vacancy-compensated Ga-doped ZrO2 (monoclinic, P21/c) with 6.25% Ga on cation sites and 1.56% vacancies on O sites, clamped to the polar phase's (001) plane at -1% biaxial strain, in its own lowest orientation, one quasi-random Zr30Ga2O63 cell by r2SCAN meta-GGA (remark: not checked against measurements) => mean static permittivity (at fixed strain) 19.6, static permittivity normal to the film (at fixed strain, with its long axis along the film's normal and its twofold axis in the film's plane) 16.9, mean optical permittivity 4.81, lowest principal static permittivity (at fixed strain) 16.4, middle principal static permittivity (at fixed strain) 20.8, highest principal static permittivity (at fixed strain) 21.7
SiOCH model surface of methylated a-SiO2 (2.8 Si-CH3/nm², 1.4 OH/nm²), tris(dimethylamino)(methyl)silane adsorbed, 1.45 nm² cell by r²SCAN+rVV10 (remark: one patch of a glass that a learned potential made; the slab may have a lower form) => change in the cell's dipole moment on adsorption (positive if its positive end points outward) 0.34 e Å, zero-point correction to the adsorption energy 0.05 eV, harmonic entropy of adsorption (250 °C, 1 bar) -200 J/(mol K)
reaction MoO2(CH3C(O)CC(CH3)O)(acac)* → MoO2(acac)* + CH3C(O)CC(CH3)O* on Mo(110), acac: acetylacetonate by RPBE//rev-vdW-DF2 (remark: this method puts whole depositions too far uphill; close to its periodic image, so may depend on the cell's size) => reaction energy (each species adsorbed separately) -1.14 eV
reaction TiCpCl2* → TiCl2* + (Cp)* on N/Ti-terminated TiN(100) by rev-vdW-DF2 (remark: this method puts whole depositions too far uphill) => reaction energy (each species adsorbed separately) 1.06 eV